Within r²SCAN+U, MnCrVO6 (No. 102) (remark: the magnetic order is undecided) is found to have a largest atomic moment of 2.57 μB, a magnetisation of 0.00 T and a lead of parallel spins over the best other order of -1 meV per magnetic atom. FeCo2Be3Si2 (No. 123) was studied in r²SCAN, where its largest atomic moment equals 0.51 μB, its magnetisation equals 0.00 T, its size of the spin polarisation at Fermi level equals 0.00 % and its lead of parallel spins over the best other order equals -4.6 meV per magnetic atom. Within r²SCAN, Al2CN (No. 6) (remark: the magnetic order is undecided) is found to have a largest atomic moment of 0.40 μB, a magnetisation of 0.16 T, a size of the spin polarisation at Fermi level of 11 % and a lead of parallel spins over the best other order of 0.0 meV per magnetic atom. L12 Ni3Cu was studied in r²SCAN, where its largest atomic moment equals 0.62 μB, its magnetisation equals 0.47 T, its size of the spin polarisation at Fermi level equals 62 % and its lead of parallel spins over the best other order equals 52 meV per magnetic atom. ThPa2Te2 (No. 139) was studied in r²SCAN+rVV10 (remark: the magnetic order is undecided), where its largest atomic moment equals 0.29 μB, its magnetisation equals 0.00 T, its size of the spin polarisation at Fermi level equals 0.00 % and its lead of parallel spins over the best other order equals 0.0 meV per magnetic atom. MnFeCo4 (No. 156) was studied in r²SCAN, where its largest atomic moment equals 3.37 μB, its magnetisation equals 2.34 T, its size of the spin polarisation at Fermi level equals 53 % and its lead of parallel spins over the best other order equals 163 meV per magnetic atom. Within r²SCAN+U, K3Ni5O10 (Cm) is found to have a largest atomic moment of 0.96 μB, a magnetisation of 0.00 T and a lead of parallel spins over the best other order of -4 meV per magnetic atom. NiRh3O6 (No. 146) was studied in r²SCAN, where its largest atomic moment equals 1.47 μB, its magnetisation equals 0.12 T, its size of the spin polarisation at Fermi level equals 84 % and its lead of parallel spins over the best other order equals 18 meV per magnetic atom. PbBiCrTiO6 (R3) was studied in r²SCAN+U, where its largest atomic moment equals 2.40 μB, its magnetisation equals 0.00 T and its lead of parallel spins over the best other order equals -8 meV per magnetic atom. Fe2TaSi (No. 225) was studied in r²SCAN, where its largest atomic moment equals 1.34 μB, its magnetisation equals 0.00 T, its size of the spin polarisation at Fermi level equals 0.00 % and its lead of parallel spins over the best other order equals -93 meV per magnetic atom. Within r²SCAN+rVV10, Heusler Fe2TiSn (No. 225) is found to have a largest atomic moment of 0.96 μB, a magnetisation of 0.00 T and a size of the spin polarisation at Fermi level of 0.00 %. Within r²SCAN+U, Ni7O8 (No. 65) is found to have a largest atomic moment of 1.66 μB, a magnetisation of 0.00 T and a lead of parallel spins over the best other order of -81 meV per magnetic atom. FeTaTe3 (No. 11) was studied in r²SCAN+rVV10, where its largest atomic moment equals 2.78 μB, its magnetisation equals 0.00 T and its lead of parallel spins over the best other order equals -92 meV per magnetic atom. Within r²SCAN+rVV10, Cu11CoIn4S16 (No. 115) (remark: the magnetic order is undecided) is found to have a largest atomic moment of 2.15 μB, a magnetisation of 0.04 T, a size of the spin polarisation at Fermi level of 11 % and a lead of parallel spins over the best other order of 3 meV per magnetic atom. Within r²SCAN+U, Rb3MoO4 (P21/c) (remark: the magnetic order is undecided) is found to have a largest atomic moment of 0.40 μB, a magnetisation of 0.07 T and a lead of parallel spins over the best other order of 0.0 meV per magnetic atom. Within PBE0, HfVF6 (No. 225) is found to have a largest atomic moment of 2.29 μB, a magnetisation of 0.00 T and a lead of parallel spins over the best other order of -1 meV per magnetic atom. MnCo7 (No. 225) was studied in r²SCAN, where its largest atomic moment equals 3.31 μB, its magnetisation equals 2.07 T, its size of the spin polarisation at Fermi level equals 56 % and its lead of parallel spins over the best other order equals 125 meV per magnetic atom. Within r²SCAN+U, Mg6CoO8 (No. 225) is found to have a largest atomic moment of 1.05 μB, a magnetisation of 0.00 T and a lead of parallel spins over the best other order of -1 meV per magnetic atom. Within r²SCAN+U, Na5Mn2AlF12 (No. 14) is found to have a largest atomic moment of 4.17 μB, a magnetisation of 0.00 T and a lead of parallel spins over the best other order of -7 meV per magnetic atom. VN (vanadium mononitride) (No. 160) was studied in r²SCAN (remark: the magnetic order is undecided), where its largest atomic moment equals 1.11 μB, its magnetisation equals 0.00 T and its size of the spin polarisation at Fermi level equals 0.00 %. Within r²SCAN+U, Cu3MgO4 (No. 84) is found to have a largest atomic moment of 0.60 μB, a magnetisation of 0.00 T and a lead of parallel spins over the best other order of -71 meV per magnetic atom. orthorhombic CaMoO3 was studied in r²SCAN, where its largest atomic moment equals 0.86 μB, its magnetisation equals 0.00 T, its size of the spin polarisation at Fermi level equals 0.00 % and its lead of parallel spins over the best other order equals -90 meV per magnetic atom. Within r²SCAN, NaGdTaNbO7 (Imma) is found to have a largest atomic moment of 6.80 μB, a magnetisation of 0.00 T and a lead of parallel spins over the best other order of -2 meV per magnetic atom. Mn3Al4Ge2 (No. 71) was studied in r²SCAN, where its largest atomic moment equals 2.96 μB, its magnetisation equals 0.00 T, its size of the spin polarisation at Fermi level equals 0.00 % and its lead of parallel spins over the best other order equals -138 meV per magnetic atom. MnCu3 (No. 139) was studied in r²SCAN, where its largest atomic moment equals 3.91 μB, its magnetisation equals 0.00 T, its size of the spin polarisation at Fermi level equals 0.00 % and its lead of parallel spins over the best other order equals -64 meV per magnetic atom. Within r²SCAN+U, Ni6SiO8 (No. 225) is found to have a largest atomic moment of 1.66 μB, a magnetisation of 0.00 T and a lead of parallel spins over the best other order of -96 meV per magnetic atom. DyHfHg2 (No. 225) was studied in r²SCAN (remark: 4f moments left out), where its largest atomic moment equals 0.45 μB, its magnetisation equals 0.13 T, its size of the spin polarisation at Fermi level equals 55 % and its lead of parallel spins over the best other order equals 41 meV per magnetic atom. Cs2MnFe3As4 (No. 21) was studied in r²SCAN (remark: the magnetic order is undecided), where its largest atomic moment equals 3.82 μB, its magnetisation equals 0.05 T, its size of the spin polarisation at Fermi level equals 97 % and its lead of parallel spins over the best other order equals -370.3 meV per magnetic atom. Within r²SCAN, GdBiCr2O6 (Pmn21) (remark: the magnetic order is undecided) is found to have a largest atomic moment of 6.86 μB, a magnetisation of 0.00 T and a lead of parallel spins over the best other order of -31 meV per magnetic atom. Sr2V3O9 (No. 9) was studied in r²SCAN+U, where its largest atomic moment equals 0.71 μB, its magnetisation equals 0.00 T and its lead of parallel spins over the best other order equals -4 meV per magnetic atom. Within r²SCANh, MgBeTi2V2O8 (C2221) is found to have a largest atomic moment of 1.74 μB, a magnetisation of 0.00 T and a lead of parallel spins over the best other order of -137 meV per magnetic atom. LaTh3Te4 (No. 123) was studied in r²SCAN+rVV10 (remark: the magnetic order is undecided), where its largest atomic moment equals 0.15 μB, its magnetisation equals 0.00 T, its size of the spin polarisation at Fermi level equals 0.00 % and its lead of parallel spins over the best other order equals -4 meV per magnetic atom.